DFT results

rutile-type SnO₂(110) with an adsorbed coverage of 6.2 H per nm² on the initially bare surface, 1.29 nm² cell by r²SCAN+rVV10 (remark: a rebuilt layer, which a real surface needn't reach; electrons probably enter the slab's conduction band, so it's sensitive to the cell and method; sensitive to the slab's thickness) => number of cleaved back bonds in the supercell 7
germanium (100)-(2×1) with a single hydrogen on each dimer atom, after 0.8 H per nm² are replaced by bromine, 1.28 nm² cell by r²SCAN+rVV10 => number of cleaved back bonds in the supercell 0
initially bare Nb(110), after adsorbing 3.3 H per nm², 0.92 nm² cell by r²SCAN+rVV10 => number of cleaved back bonds in the supercell 0
initially clean Mo(100) after adsorption of 7.6 H atoms per nm², 0.79 nm² cell by r²SCAN+rVV10 (remark: r2SCAN+rVV10's magnetism here may be an artefact) => number of cleaved back bonds in the supercell 0